When a Zn atom (bonded to 5 O; 3.29 Å from the defect) at an O vacancy holding one H (charge -1; as H on metal; the missing O was bonded to 2 Ga and 1 Zn; nearest metals Zn at 1.4 Å, Ga at 1.4 Å, Ga at 2.0 Å, Zn at 3.4 Å and Zn at 3.7 Å) in amorphous InGaZnO4 (cooled at 3 K/ps) is calculated with r²SCAN (remark: not checked against measurements; a learned potential made the glass; it may ionize in a larger cell; metals trap two of the electrons, and in HSE06 such forms are almost never as stable as charge +1; without the cell's charged background, about 0.2 eV higher per unit of positive charge; with the core hole its sign may differ), the initial-state Zn 1s binding-energy shift (relative to its element's mean in the defect-free film) is -0.01 eV and the initial-state Zn 1s binding-energy shift (relative to the same atom without the defect) is -0.05 eV.
When an O atom (bonded to 2 In and 2 Zn; 2.39 Å from the defect) at an O vacancy (charge 0; the missing O was bonded to 2 In, 1 Ga and 1 Zn; nearest metals Zn at 1.4 Å, In at 2.3 Å, In at 2.4 Å, Ga at 2.4 Å and Zn at 3.5 Å) in amorphous In-Ga-Zn oxide (In:Ga:Zn = 2:1:1) is calculated with LAK on r2SCAN geometries (remark: such values missed their lab check; a learned potential made the glass; it may ionize in a larger cell), the quadrupole coupling C_Q of ¹⁷O is -2.22 MHz.
We ran B2GP-PLYP-D3(BJ)//ωB97X-D3(BJ) on the gas-phase dissociative electron attachment e⁻ + Hthd → (CH3)3CC(OH)CHCO + tBu⁻ (parent molecule: 2,2,6,6-tetramethyl-3,5-heptanedione (enol)) (remark: not checked against measurements) and found that its thermochemical threshold energy at 0 K is 3.64 eV.
We ran r2SCAN ΔSCF on r2SCAN+rVV10 geometries on a surface Cu atom (bonded to 9 Cu, and to Mo of the adsorbate; 0.1 Å below the adsorbate-free surface's top heavy atom) beside reacted MoOCl4 (split into Cl3MoO (on Cu) and Cl (on Cu)) on clean Cu(111) surface (adsorption density 1.14 nm⁻²) (remark: its lab check passed, but had no case like this; other products may be lower) and found that its core-level Cu 2p3/2 binding energy (from the Fermi level, calibrated to one measured line) is 932.91 eV, its core-level Cu 2p3/2 binding-energy shift (relative to the substrate's own line) is 0.11 eV, its initial-state part of the Cu 2p3/2 shift (relative to the substrate's own line) is 0.26 eV and its final-state (screening) part of the Cu 2p3/2 shift (relative to the substrate's own line) is -0.15 eV.
When Ni impurity at the Σ9 (221)[1-10] symmetric tilt grain boundary in face-centered cubic Ag (Ag substitutional site, 3.9 Å off the boundary plane, 1 solute/0.76 nm²) is calculated with r²SCAN (remark: this method missed its lab check), the segregation energy from a substitutional site in bulk Ag (negative if bound) is 0.04 eV.
We ran optB88-vdW//rev-vdW-DF2 on Mo(110) with adsorbed cyclo-CH(CH3)CH2CH2CH2CH2CH2 (remark: the same calculation in rev-vdW-DF2 missed its lab check on binding energies) and found that its harmonic free energy of adsorption at 10 Pa (200 °C) is 0.31 eV, its harmonic free energy of adsorption at 10 Pa (300 °C) is 0.56 eV and its harmonic free energy of adsorption at 10 Pa (400 °C) is 0.80 eV.
When SiH3_ads → SiH2_ads + H_ads on silicon-terminated CoSi2(111) is calculated with rev-vdW-DF2 (remark: not checked against measurements), the reaction energy (each species adsorbed separately) is -0.26 eV.
We ran CCSD(T)//ωB97X-D3(BJ) on the gas-phase dissociative electron attachment e⁻ + SiH2(OiPr) → SiH2⁻ + OiPr (remark: not checked against measurements) and found that its thermochemical threshold energy at 0 K is 2.74 eV.
When wurtzite AlN with Zn on 2.08% of the cation sites and O on 2.08% of the anion sites (stress-free, one quasi-random Al47ZnN47O cell, uniform polarization reversal through the layered hexagonal structure) is calculated with HSE06 on r2SCAN+rVV10 geometries, the computed band gap (at the transition state) is 4.6 eV.
We ran r2SCAN+rVV10 on the reaction O-[C3H9Si]* + MoO2Cl2 → O-MoO2Cl* + [C3H9Si]Cl at a full inhibitor layer of hexamethyldisilazane (bound by SiMe3(NHSiMe3) + H* → SiC3H9* + SiC3H11N; 2.7 per nm²), less one molecule per cell, on amorphous Al2O3 with 7.2 OH per 100 Å² of surface (1.11 nm² periodic slab model) (remark: one patch of a glass that a learned potential made; the slab has a lower form) and found that its Bader charge of the reacting O atom at the transition state is -1.38 e, its Bader charge of the reacting Si atom at the transition state is 2.91 e, its Bader charge of the reacting Mo atom at the transition state is 2.60 e and its Bader charge of the reacting Cl atom at the transition state is -0.66 e.
When an O atom (bonded to 2 In and 1 Ga; 2.65 Å from the defect) at an O vacancy holding one H (charge -1; as H on metal; the missing O was bonded to 3 In and 1 Ga; nearest metals In at 2.0 Å, Ga at 2.1 Å, In at 2.2 Å, In at 2.4 Å and Ga at 3.2 Å) in amorphous In-Ga oxide (In:Ga = 1:1) is calculated with LAK on r2SCAN geometries (remark: such values missed their lab check; a learned potential made the glass; it may ionize in a larger cell; metals trap two of the electrons, and in HSE06 such forms are almost never as stable as charge +1), the quadrupole coupling C_Q of ¹⁷O is 4.32 MHz.
We ran B2GP-PLYP-D3(BJ)//ωB97X-D3(BJ) on the removal of one chlorine atom from an isolated SiFCl3 molecule to leave SiFCl2 (remark: not checked against measurements) and found that its bond dissociation energy at 0 K is 4.72 eV.
When W diffusion via vacancies in hexagonal TiB2 (P6/mmm) (substitutional on the Ti site, paired with V_Ti) is calculated with r²SCAN (remark: this method missed its lab check; may not be converged with the cell's size), the activation energy of diffusion at a fixed vacancy concentration is 7.17 eV.
We ran transition-state theory on optB88-vdW//r2SCAN+rVV10 (no better than guessing on published processes) on the initial uptake of MoO2Cl2 after the inhibitor butanethiol (100 Pa; a layer with a one-molecule gap in each cell wherever it stays) on Si(110), with one H on each top Si atom versus amorphous HfO2 with 6.7 OH per nm² (precursor partial pressure 10 Pa) (remark: r2SCAN+rVV10 missed its lab check on sticking probabilities; first steps on ideal surfaces, not a film's selectivity; one patch of a glass that a learned potential made; the limits are for a further step that takes 1 s or no time; this approach missed its lab check on selectivity; uptake on H-terminated Si(110) is rough) and found that its lower limit of log10 of the uptake rate on H-terminated Si(110) over that on HfO2 (250 °C) is -10.5 and its upper limit of log10 of the uptake rate on H-terminated Si(110) over that on HfO2 (250 °C) is -8.9.
When the aqueous cleavage of the Ge-Ge bond of Ge(GeH3)(OH)2-GeH3 (a cluster model of germanium) by acid hydrolysis with H3O⁺ (3 further explicit waters, etchant at 1 mol/L, direct path with no adduct) is calculated with LC-ωPBE-D3(BJ)/SMD//B3LYP-D4 (remark: this method missed its lab check; the change with temperature is unreliable; probably too high, as the hydronium must stay beside the bond; ωB97M-V's barriers for Ge and SiGe are far above those from measured etch rates), the log10 of the Eyring rate per bond in s⁻¹ (80 °C, 1 mol/L of etchant) is -17.5 and the log10 of the Eyring rate per bond in s⁻¹ (160 °C, 1 mol/L of etchant) is -13.9.
We ran LDA on wurtzite GaN with Si on 12.5% of the cation sites and compensating vacancies on 4.17% of the cation sites (stress-free, one quasi-random Ga40Si6N48 cell) (remark: not checked against measurements) and found that its lattice constant a is 3.126 Å and its lattice constant c is 5.088 Å.
When a surface O atom (bonded to 2 Hf, and to Hf of the adsorbate; accepting an H bond from O; 0.7 Å below the adsorbate-free surface's top heavy atom) beside reacted HfCl4 (split into Cl3Hf (on Hf and O) and Cl (on Hf)) on (-111)-oriented monoclinic HfO2 after surface hydroxylation (2.3 × 10¹⁴ terminal and 2.3 × 10¹⁴ bridging OH groups/cm²) (adsorption density 0.76 nm⁻²) is calculated with r2SCAN+rVV10 (remark: other products may be lower), the shortest bond length O-Hf is 2.11 Å, the longest bond length O-Hf is 2.21 Å, the bond length O-Hf (to the adsorbate) is 2.00 Å and the hydrogen-bond length from H to its acceptor (accepted from O) is 1.66 Å.
When an ordered monolayer of the amine C4H11N (R-NH2 → RNH2*, R = butyl) on unmodified WO3(001) in the monoclinic phase is calculated with rev-vdW-DF2 (remark: not checked against measurements; a small difference, which magnifies errors), the reaction energy per added molecule (on going from 1.84 to 3.69 per nm², negative if favourable) is -1.9 eV.
We ran PBEsol on CaTiO3 in the perovskite structure with 1 Y and 1 F substituting for Ti and O, respectively, per 8 f.u. (lowest-energy config. found, stress = 0, SG P1, pseudocubic a ≤ b ≤ c) (remark: not checked against measurements) and found that its lattice constant a is 3.849 Å, its lattice constant b is 3.850 Å, its lattice constant c is 3.872 Å, its volume per formula unit is 57.35 Å³, its mean bond angle at the anions that join octahedra is 150.3 degrees and its largest deviation of a cell angle from 90° is 1.4 degrees.
We ran ωB97M-V/C-PCM//B3LYP-D4 on the aqueous oxidation of the Ge-Si bond of GeH2(SiH3)-SiH3 (a cluster model of SiGe) by ClO⁻ (3 further explicit waters, etchant at 1 mol/L, an alternative to the lowest path found, multistep oxidation) (remark: this method missed its lab check; ωB97M-V's barriers for Ge and SiGe are far above those from measured etch rates) and found that its Gibbs energy barrier at 25 °C (largest rise from the reactants or any minimum reached first) is 54.2 kJ/mol.
We ran optB88-vdW//rev-vdW-DF2 on the cleavage of adsorbed AlH(hfac) into surface-bound AlH and hexafluoroacetylacetonate fragments on Ru(0001) (hfac: hexafluoroacetylacetonate) (remark: this method puts whole depositions too far uphill) and found that its reaction energy (each species adsorbed separately) is 1.10 eV.
When the gas-phase reaction TeMe2 + NH3 → TeMe(NH2) + CH4 is calculated with ωB97M-V//PBE0-D3(BJ) (remark: not checked against measurements; the barrier from the reactants' complex may be much higher), the activation enthalpy at 298 K (one step, from separated reactants) is 280.3 kJ/mol, the Gibbs energy of activation at 298 K and 1 bar (one step, from separated reactants) is 324 kJ/mol, the Gibbs energy of activation at 500 K and 1 bar (one step, from separated reactants) is 354 kJ/mol and the Gibbs energy of activation at 700 K and 1 bar (one step, from separated reactants) is 382 kJ/mol.
When C2H6 adsorbed on Al/Rh-terminated RhAl(110) is calculated with r2SCAN+rVV10//rev-vdW-DF2 (remark: the same calculation in rev-vdW-DF2 missed its lab check), the adsorption energy (negative if bound) is -0.31 eV and the formation energy (against CH4(g) and H2(g)) is 0.50 eV.
We ran ωB97M-V with measured sublimation enthalpies and rev-vdW-DF2's formation energy of the solid on the reaction 3 IrCp(CO)2(g) + 5/2 SiH2Cl2(g) → Ir3Si(s) + 3 CpH(g) + 3/2 SiCl2(g) + 6 CO(g) + 2 HCl(g) (remark: this method missed its lab check) and found that its reaction enthalpy at 298 K is 4.32 eV.